Calculated properties

Nb2MoWS2Se6 in Pm, 2 + 2 superlattice by rVV10 => volume 22 Å³/atom